DFT results

We ran HSE06 on the (C_{N} + C_{N}) complex in hexagonal BN (at the measured lattice, charge +1, spin 1/2, about C2v symmetry, nucleus: B with 3 N at 1.44 Å, 3.9 Å from the atom with the most spin) and found that its quadrupole coupling eQVzz/h of ¹¹B is 3.76 MHz, its field-gradient asymmetry η is 0.07, its net spin on the atom (in its Voronoi cell) is -0.002 electrons, its net s spin on the atom (in its PAW sphere) is -0.001 electrons and its net p spin on the atom (in its PAW sphere) is -0.003 electrons.